Calculated properties

According to r2SCAN, the barium nickel scandium sulfide BaNiScS3 (P-1, no. 2) has a barium electric field gradient (V_zz) of -8.05 ×10²¹ V/m², an EFG asymmetry parameter η at the Ba site of 0.15, a size of the Ba NMR quadrupolar coupling C_Q of 45.9 MHz, a highest pure quadrupole resonance frequency of barium of 23.0 MHz, a nickel electric field gradient (V_zz) of 5.28 ×10²¹ V/m² and an EFG asymmetry parameter η at the Ni site of 0.34.
At the r2SCAN level, Cs2RbAu3 intermetallic (P4/mmm, no. 123) shows a cesium electric field gradient (V_zz) of -0.96 ×10²¹ V/m², an EFG asymmetry parameter η at the Cs site of 0.00, a size of the Cs NMR quadrupolar coupling C_Q of 0.079 MHz, a highest pure quadrupole resonance frequency of cesium of 0.017 MHz, a rubidium electric field gradient (V_zz) of 1.42 ×10²¹ V/m² and an EFG asymmetry parameter η at the Rb site of 0.00.
According to r2SCAN+rVV10, RbLuAs2S7 (C2, no. 5) has a rubidium electric field gradient (V_zz) of 2.69 ×10²¹ V/m², an EFG asymmetry parameter η at the Rb site of 0.49, a size of the Rb NMR quadrupolar coupling C_Q of 8.70 MHz, a highest pure quadrupole resonance frequency of rubidium of 4.52 MHz, a lutetium electric field gradient (V_zz) of -5.21 ×10²¹ V/m² and an EFG asymmetry parameter η at the Lu site of 0.30.
According to r2SCAN+rVV10, the thallium strontium uranium sulfide Tl2Sr2US6 (C2/m, no. 12) has a uranium electric field gradient (V_zz) of 4.59 ×10²¹ V/m² and an EFG asymmetry parameter η at the U site of 0.59.
At the r2SCAN+rVV10 level, Cs6H5I (C2/m, no. 12) shows an iodine electric field gradient (V_zz) of 0.76 ×10²¹ V/m², an EFG asymmetry parameter η at the I site of 0.99, a size of the I NMR quadrupolar coupling C_Q of 12.7 MHz and a highest pure quadrupole resonance frequency of iodine of 3.35 MHz.
At the r2SCAN level, the cesium thallium tantalum oxide Cs2TlTaO4 (Imm2, no. 44) shows a tantalum electric field gradient (V_zz) of -9.83 ×10²¹ V/m², an EFG asymmetry parameter η at the Ta site of 0.10, a size of the Ta NMR quadrupolar coupling C_Q of 754 MHz and a highest pure quadrupole resonance frequency of tantalum of 161 MHz.
At the r2SCAN+rVV10 level, RbGdZnSe3 (Cmcm) shows a rubidium electric field gradient (V_zz) of 1.07 ×10²¹ V/m², an EFG asymmetry parameter η at the Rb site of 0.57, a size of the Rb NMR quadrupolar coupling C_Q of 3.46 MHz, a highest pure quadrupole resonance frequency of rubidium of 1.82 MHz, a gadolinium electric field gradient (V_zz) of 6.53 ×10²¹ V/m² and an EFG asymmetry parameter η at the Gd site of 0.23.
At the r2SCAN+rVV10 level, KCrP2Se4S3 (C2, no. 5) shows a potassium electric field gradient (V_zz) of -1.39 ×10²¹ V/m², an EFG asymmetry parameter η at the K site of 0.92, a size of the K NMR quadrupolar coupling C_Q of 2.03 MHz, a highest pure quadrupole resonance frequency of potassium of 1.15 MHz, a chromium electric field gradient (V_zz) of -1.37 ×10²¹ V/m² and an EFG asymmetry parameter η at the Cr site of 0.04.
According to r2SCAN+rVV10, the rubidium holmium selenide RbHoSe2 (R-3m, no. 166) has a rubidium electric field gradient (V_zz) of -5.78 ×10²¹ V/m², an EFG asymmetry parameter η at the Rb site of 0.00, a size of the Rb NMR quadrupolar coupling C_Q of 18.7 MHz, a highest pure quadrupole resonance frequency of rubidium of 9.33 MHz, a selenium electric field gradient (V_zz) of -0.26 ×10²¹ V/m² and an EFG asymmetry parameter η at the Se site of 0.00.
At the r2SCAN level, the calcium platinum aluminum silicide CaPt2AlSi (I-4m2, no. 119) shows a calcium electric field gradient (V_zz) of 2.83 ×10²¹ V/m², an EFG asymmetry parameter η at the Ca site of 0.00, a size of the Ca NMR quadrupolar coupling C_Q of 2.79 MHz, a highest pure quadrupole resonance frequency of calcium of 0.599 MHz, an aluminum electric field gradient (V_zz) of -0.46 ×10²¹ V/m² and an EFG asymmetry parameter η at the Al site of 0.00.
At the r2SCAN level, the vanadium tungsten boride VWB2 (Pmc21, no. 26) shows a vanadium electric field gradient (V_zz) of 0.39 ×10²¹ V/m², an EFG asymmetry parameter η at the V site of 0.16, a size of the V NMR quadrupolar coupling C_Q of 0.484 MHz, a highest pure quadrupole resonance frequency of vanadium of 0.103 MHz, a tungsten electric field gradient (V_zz) of 5.27 ×10²¹ V/m² and an EFG asymmetry parameter η at the W site of 0.71.
At the r2SCAN level, Zr5CuPb3 intermetallic (P63/mcm, no. 193) shows a copper electric field gradient (V_zz) of 1.23 ×10²¹ V/m², an EFG asymmetry parameter η at the Cu site of 0.00, a size of the Cu NMR quadrupolar coupling C_Q of 6.52 MHz, a highest pure quadrupole resonance frequency of copper of 3.26 MHz, a lead electric field gradient (V_zz) of 18.4 ×10²¹ V/m² and an EFG asymmetry parameter η at the Pb site of 0.86.